HSE06 predicts that a substitutional nitrogen impurity (N_O) in amorphous In-Ga-Zn-O of composition In:Ga:Zn = 3:1:1 (mean over sites) (remark: a learned potential made the glass; not checked against measurements, and a related check on crystals missed; a single hole may be bound too weakly) has an effective correlation energy U of -0.09 eV.
HSE06 predicts that an O vacancy near the o-Hf₀.₅Zr₀.₅O₂(100)/a-Al₂O₃ interface (0.1 Å into the amorphous Al2O3 from interface 2, at a site bonded to 2 Al + 1 Hf + 1 Zr) (remark: one site in one model; a broken-symmetry spin state; this method missed its lab check) has an effective correlation energy U (charge -1) of 0.32 eV.